When the etch step (*N)3SiF + F2(g) → (*N)2SiF2 + *NF (F2 breaking the Si-N back bond) on a-Si3N4 with coverages of 4.3 nm⁻² for F and 4.3 nm⁻² for NH (at the Si atom initially bonded to one F (1.58 Å) and three N (1.73, 1.77, 1.80 Å), 1.80 Å bond cleaved, 1.16 nm² surface cell) is calculated with HSE06-D3(BJ)//r2SCAN+rVV10 (remark: not checked against measurements; its edge-sharing tetrahedra may be unusually reactive; one patch of a glass that a learned potential made; one site of one small amorphous model; the surface is metastable, as it has a lower form), the ΔE_rxn from isolated reactants to product is -3.89 eV. When the reaction O-Hf(NEtMe)3* + H → O-Hf(NEtMe)2* + HNEtMe (ligand's removal by a hydrogen atom; following O-H* + Hf(NEtMe)4 → O-Hf(NEtMe)3* + HNEtMe; the grafted Hf is bonded to one O and one OH of the surface) on SiO2(101) surface (α-cristobalite) bearing 4.9 OH/nm² as single silanols (cell cross-section 1.63 nm² parallel to the surface) is calculated with r2SCAN+rVV10 (remark: not checked against measurements), the energy of reaction between isolated reactants and isolated products is 0.19 eV. When the reaction H* + H* → H2(g) (recombinative desorption) at the two atoms of one dimer (Si-H and Si-H) on otherwise bare Si0.5Ge0.5(001)-2×1 (cell cross-section 2.46 nm² parallel to the surface) is calculated with HSE06-D3(BJ)//r2SCAN+rVV10 (remark: not checked against measurements; one random arrangement of the alloy), the ΔE to the non-interacting products (reaction energy) is 1.97 eV, the E_rxn, adsorbed final state, no desorption is 1.88 eV and the desorption energy of the gaseous product is 0.09 eV. We ran RPBE//rev-vdW-DF2 on the reaction TiCl4* + SiI3* → TiCl3* + SiClI3* on Si-terminated C49-TiSi2(021) (axes a < c < b) (remark: this method puts whole depositions too far uphill; the surface itself rearranges; an adsorbate has partly split) and found that its reaction energy at infinite separation of the adsorbed species is 0.33 eV. We ran RPBE//rev-vdW-DF2 on the reaction CHCHCHCHCCC* + O* → CCHCHCHCCC* + OH* on Mo(110) (remark: not checked against measurements) and found that its reaction energy at infinite separation of the adsorbed species is 0.67 eV. When CH2OH(ads) → CH2(ads) + OH(ads) on NbSi2(10-12) with Si termination is calculated with RPBE//rev-vdW-DF2 (remark: not checked against measurements), the reaction energy at infinite separation of the adsorbed species is -1.37 eV. We ran rev-vdW-DF2 on the reaction CH3CHO* + O* → CH2CHO* + OH* on the Ru(0001) surface (remark: not checked against measurements) and found that its reaction energy at infinite separation of the adsorbed species is 0.23 eV. When loss of one H atom from adsorbed HCN to the surface, forming CN* and H*, on Al-terminated RuAl(100) is calculated with RPBE//rev-vdW-DF2 (remark: not checked against measurements), the reaction energy at infinite separation of the adsorbed species is -0.35 eV.